| Compound | Space group | Functional | Result |
|---|---|---|---|
| Ca2 Mo1 O6 Ta1 | P2<sub>1</sub>/m, #11 | r²SCAN+U | maximum local moment m<sub>max</sub> 1.62 Bohr magnetons; volume magnetization μ<sub>0M</sub> 0.00 T; energy of the lowest non-ferromagnetic order relative to the ferromagnetic state -53 meV per magnetic atom |
| Mg2ZnS3 | Cc | DFT (r2SCAN) | theoretical density 2.69 g/cm^3; energy relative to competing phases 31 meV/atom; crystal binding energy relative to isolated atoms 3.71 eV per atom |